Simulation summary

With HSE06@PBE, we obtain for rhombohedral Br₃Cl₃Rb₂Te [R3m] (+4.5% uniaxial deformation along [112̄0], cell otherwise fixed) a theoretical min. direct gap of 3.179 eV.